Computed values

With r²SCAN, we obtain for HfFe4Rh in F-43m an absorption cross section per unit volume of a small sphere in water from 400 to 700 nm of 14 μm²/μm³ and an absorption cross section per unit volume of a small sphere in water from 700 to 1350 nm of 3.4 μm²/μm³. Calculations on Hf4Zr5 in I4/mmm with r²SCAN yield an absorption cross section per unit volume of a small sphere in water from 400 to 700 nm of 17 μm²/μm³ and an absorption cross section per unit volume of a small sphere in water from 700 to 1350 nm of 5.1 μm²/μm³. Calculations on Al3NiMg in Pnma with r²SCAN yield an absorption cross section per unit volume of a small sphere in water from 400 to 700 nm of 12 μm²/μm³ and an absorption cross section per unit volume of a small sphere in water from 700 to 1350 nm of 3.1 μm²/μm³. With r²SCAN, we obtain for Cu2PtSc3 in P-3m1 an absorption cross section per unit volume of a small sphere in water from 400 to 700 nm of 28 μm²/μm³ and an absorption cross section per unit volume of a small sphere in water from 700 to 1350 nm of 7.3 μm²/μm³. With r²SCAN, we obtain for Ga2Pd5La in Immm an absorption cross section per unit volume of a small sphere in water from 400 to 700 nm of 16 μm²/μm³ and an absorption cross section per unit volume of a small sphere in water from 700 to 1350 nm of 5.1 μm²/μm³. With r²SCAN, we obtain for BiGaIn4 in P4/mmm an absorption cross section per unit volume of a small sphere in water from 400 to 700 nm of 5.5 μm²/μm³ and an absorption cross section per unit volume of a small sphere in water from 700 to 1350 nm of 1.1 μm²/μm³. With r²SCAN, we obtain for Sr3In2Sn4 in C2/m an absorption cross section per unit volume of a small sphere in water from 400 to 700 nm of 12 μm²/μm³ and an absorption cross section per unit volume of a small sphere in water from 700 to 1350 nm of 6.3 μm²/μm³. With r²SCAN, we obtain for In4Ni2Mg in R-3m an absorption cross section per unit volume of a small sphere in water from 400 to 700 nm of 16 μm²/μm³ and an absorption cross section per unit volume of a small sphere in water from 700 to 1350 nm of 4.1 μm²/μm³. Calculations on Sn2Ag2La2Ba in R-3m with r²SCAN yield an absorption cross section per unit volume of a small sphere in water from 400 to 700 nm of 14 μm²/μm³ and an absorption cross section per unit volume of a small sphere in water from 700 to 1350 nm of 2.6 μm²/μm³. With r²SCAN, we obtain for Hf4AuC2As in P-6m2 an absorption cross section per unit volume of a small sphere in water from 400 to 700 nm of 17 μm²/μm³ and an absorption cross section per unit volume of a small sphere in water from 700 to 1350 nm of 5.9 μm²/μm³. Calculations on Pt2La3 in R-3 with r²SCAN yield an absorption cross section per unit volume of a small sphere in water from 400 to 700 nm of 25 μm²/μm³ and an absorption cross section per unit volume of a small sphere in water from 700 to 1350 nm of 4.6 μm²/μm³. With r²SCAN, we obtain for Zn4MgTh in P6/mmm an absorption cross section per unit volume of a small sphere in water from 400 to 700 nm of 15 μm²/μm³ and an absorption cross section per unit volume of a small sphere in water from 700 to 1350 nm of 4.7 μm²/μm³. Calculations on AgCuY2 in Amm2 with r²SCAN yield an absorption cross section per unit volume of a small sphere in water from 400 to 700 nm of 30 μm²/μm³ and an absorption cross section per unit volume of a small sphere in water from 700 to 1350 nm of 5.7 μm²/μm³. With r2SCAN+rVV10, we obtain for Pt3GeBi5 in P31m an absorption cross section per unit volume of a small sphere in water from 400 to 700 nm of 11 μm²/μm³ and an absorption cross section per unit volume of a small sphere in water from 700 to 1350 nm of 3.8 μm²/μm³. Calculations on ZnSrP in Pnma with r²SCAN yield an absorption cross section per unit volume of a small sphere in water from 400 to 700 nm of 8.1 μm²/μm³ and an absorption cross section per unit volume of a small sphere in water from 700 to 1350 nm of 8.7 μm²/μm³. Calculations on GaMoTaTi in P4mm with r²SCAN yield an absorption cross section per unit volume of a small sphere in water from 400 to 700 nm of 8.8 μm²/μm³ and an absorption cross section per unit volume of a small sphere in water from 700 to 1350 nm of 3.4 μm²/μm³. Calculations on TiAl2 in Cmmm with r²SCAN yield an absorption cross section per unit volume of a small sphere in water from 400 to 700 nm of 15 μm²/μm³ and an absorption cross section per unit volume of a small sphere in water from 700 to 1350 nm of 5.2 μm²/μm³. Calculations on ordered Hf0.5Ti1.5Rh in P4mm with r²SCAN yield an absorption cross section per unit volume of a small sphere in water from 400 to 700 nm of 12 μm²/μm³ and an absorption cross section per unit volume of a small sphere in water from 700 to 1350 nm of 4.1 μm²/μm³. Calculations on ZnAuSrBa in Amm2 with r²SCAN yield an absorption cross section per unit volume of a small sphere in water from 400 to 700 nm of 39 μm²/μm³ and an absorption cross section per unit volume of a small sphere in water from 700 to 1350 nm of 6.3 μm²/μm³. Calculations on Sc2SbTe in R-3m with r2SCAN+rVV10 yield an absorption cross section per unit volume of a small sphere in water from 400 to 700 nm of 13 μm²/μm³ and an absorption cross section per unit volume of a small sphere in water from 700 to 1350 nm of 11 μm²/μm³. Calculations on Al3Ta2 in C2/m with r²SCAN yield an absorption cross section per unit volume of a small sphere in water from 400 to 700 nm of 12 μm²/μm³ and an absorption cross section per unit volume of a small sphere in water from 700 to 1350 nm of 4.3 μm²/μm³. With r²SCAN, we obtain for GaV2N in R-3m an absorption cross section per unit volume of a small sphere in water from 400 to 700 nm of 15 μm²/μm³ and an absorption cross section per unit volume of a small sphere in water from 700 to 1350 nm of 4.1 μm²/μm³. With r²SCAN, we obtain for Sr3Pd4As4 in Immm an absorption cross section per unit volume of a small sphere in water from 400 to 700 nm of 22 μm²/μm³ and an absorption cross section per unit volume of a small sphere in water from 700 to 1350 nm of 11 μm²/μm³. Calculations on Zn2Au2MgSr in P-3m1 with r²SCAN yield an absorption cross section per unit volume of a small sphere in water from 400 to 700 nm of 23 μm²/μm³ and an absorption cross section per unit volume of a small sphere in water from 700 to 1350 nm of 3.9 μm²/μm³.